Calculated properties

1. amorphous gallium zinc oxide with an atomic Ga:Zn ratio of 1:2, Ga atom (bonded to 4 O; 2.37 Å from the defect) at an O vacancy (charge 0; the missing O was bonded to 2 Ga and 1 Zn; nearest metals Zn at 1.5 Å, Ga at 1.9 Å, Ga at 2.4 Å, Zn at 3.2 Å and Zn at 3.4 Å): HSE06 on r2SCAN geometries (remark: such values missed their lab check; a learned potential made the glass) ⁷¹Ga quadrupolar coupling constant C_Q 20.8 MHz
2. amorphous In-Ga-Zn-O (In:Ga:Zn = 3:1:1), Ga atom (bonded to 5 O; 3.81 Å from the defect) at an O vacancy with one H 4.0 Å away (charge -1; as H on metal; the missing O was bonded to 2 In and 2 Zn; the metals nearest to the vacant site are Ga at 1.6 Å, In at 1.6 Å, Zn at 2.1 Å, Ga at 3.2 Å and Zn at 3.4 Å): LAK on r2SCAN geometries (remark: such values missed their lab check; a learned potential made the glass; it may ionize in a larger cell; metals trap two of the electrons, and in HSE06 such forms are almost never as stable as charge +1) ⁷¹Ga quadrupolar coupling constant C_Q 13.4 MHz
3. amorphous indium gallium oxide with an atomic In:Ga ratio of 1:5, Ga atom (bonded to 4 O; 2.29 Å from the defect) at interstitial H (charge -1; as H on metal; nearest metals Ga at 1.6 Å, Ga at 2.3 Å, Ga at 2.4 Å, Ga at 2.9 Å and In at 3.2 Å): LAK on r2SCAN geometries (remark: such values missed their lab check; a learned potential made the glass; usually not the lowest form at this charge) ⁷¹Ga quadrupolar coupling constant C_Q -18.7 MHz
4. amorphous In-Ga-Zn-O (In:Ga:Zn = 3:2:1), Ga atom (bonded to 4 O; 3.26 Å from the defect) at an O vacancy (charge +2; the missing O was bonded to 4 In; nearest metals In at 2.3 Å, In at 2.4 Å, In at 2.6 Å, In at 2.7 Å and Ga at 3.3 Å): HSE06 on r2SCAN geometries (remark: such values missed their lab check; a learned potential made the glass; the structure isn't a minimum in HSE06; the sign means little, as η is near 1) ⁷¹Ga quadrupolar coupling constant C_Q 29.3 MHz
5. amorphous gallium zinc oxide with an atomic Ga:Zn ratio of 1:1, Ga atom (bonded to 4 O; 3.36 Å from the defect) at an O vacancy holding two H (charge +2; as one H on metal and a hydroxyl; the missing O was bonded to 2 Ga and 1 Zn; nearest metals Ga at 1.5 Å, Zn at 2.4 Å, Ga at 2.5 Å, Zn at 3.1 Å and Zn at 3.3 Å): HSE06 on r2SCAN geometries (remark: such values missed their lab check; a learned potential made the glass) ⁷¹Ga quadrupolar coupling constant C_Q 15.9 MHz
6. amorphous In-Ga-Zn-O (In:Ga:Zn = 1:1:4), Ga atom (bonded to 5 O at 1.82 to 2.10 Å), quenched sample no. 6, free of defects: LAK on r2SCAN geometries (remark: such values missed their lab check; a learned potential made the glass) ⁷¹Ga quadrupolar coupling constant C_Q -22.7 MHz
7. amorphous In-Ga-Zn-O (In:Ga:Zn = 2:3:1), Ga atom (with a share of the trapped electrons; neighbours O at 1.82, 1.87 and 1.99 Å; nearest metal In at 2.71 Å; 1.54 Å from the defect) at an O vacancy (charge 0; the missing O was bonded to 2 In and 1 Ga; nearest metals Ga at 1.5 Å, In at 1.7 Å, In at 2.5 Å, Ga at 2.8 Å and Zn at 3.1 Å): HSE06 on r2SCAN geometries (remark: such values missed their lab check; a learned potential made the glass) ⁷¹Ga quadrupolar coupling constant C_Q 22.6 MHz, EFG tensor asymmetry 0.10
8. amorphous In-Ga-Zn-O (In:Ga:Zn = 1:4:1), Ga atom (bonded to 4 O; 3.33 Å from the defect) at an O vacancy holding one H (charge +1; as H on metal; the missing O was bonded to 2 Ga and 1 Zn; nearest metals Zn at 1.6 Å, Ga at 1.7 Å, Ga at 3.1 Å, Ga at 3.1 Å and Ga at 3.3 Å): DFT-r2SCAN (remark: such values missed their lab check; a learned potential made the glass) ⁷¹Ga quadrupolar coupling constant C_Q -25.5 MHz, EFG tensor asymmetry 0.52
9. amorphous In-Ga-Zn oxide (In:Ga:Zn = 1:2:1), Ga atom (bonded to 4 O; 3.90 Å from the defect) at an O vacancy holding one H (charge -1; as H on metal; the missing O was bonded to 1 In and 2 Ga; nearest metals Ga at 1.9 Å, Ga at 1.9 Å, Zn at 3.0 Å, Ga at 3.1 Å and Ga at 3.2 Å): LAK on r2SCAN geometries (remark: such values missed their lab check; a learned potential made the glass; it may ionize in a larger cell; metals trap two of the electrons, and in HSE06 such forms are almost never as stable as charge +1; includes a lasting rearrangement of the glass) ⁷¹Ga quadrupolar coupling constant C_Q 11.6 MHz
10. amorphous indium gallium oxide with an atomic In:Ga ratio of 2:1, Ga atom (bonded to 5 O; 3.35 Å from the defect) at an O vacancy (charge +2; the missing O was bonded to 4 In; nearest metals In at 2.1 Å, In at 2.2 Å, In at 2.4 Å, In at 2.7 Å and In at 3.2 Å): HSE06 on r2SCAN geometries (remark: such values missed their lab check; a learned potential made the glass) ⁷¹Ga quadrupolar coupling constant C_Q -26.5 MHz
11. amorphous indium gallium oxide with an atomic In:Ga ratio of 1:2, Ga atom (bonded to 4 O; 2.00 Å from the defect) at an O vacancy holding one H (charge -1; as H on metal; the missing O was bonded to 3 Ga; nearest metals Ga at 2.0 Å, Ga at 2.0 Å, Ga at 2.6 Å, In at 3.2 Å and Ga at 3.3 Å): LAK on r2SCAN geometries (remark: such values missed their lab check; a learned potential made the glass; metals trap two of the electrons, and in HSE06 such forms are almost never as stable as charge +1) ⁷¹Ga quadrupolar coupling constant C_Q 32.7 MHz
12. amorphous gallium zinc oxide with an atomic Ga:Zn ratio of 5:1, Ga atom (bonded to 4 O; 2.51 Å from the defect) at an O vacancy (charge +2; the missing O was bonded to 3 Ga; nearest metals Ga at 2.2 Å, Ga at 2.4 Å, Ga at 2.5 Å, Ga at 2.5 Å and Ga at 2.8 Å): DFT-r2SCAN (remark: such values missed their lab check; a learned potential made the glass; includes a lasting rearrangement of the glass) ⁷¹Ga quadrupolar coupling constant C_Q -21.6 MHz, EFG tensor asymmetry 0.24